When a sheet of CdI2-type FeBr2 (P-3m1) (1 layer) is calculated with rev-vdW-DF2, the net spin moment is 1.33 μB per atom.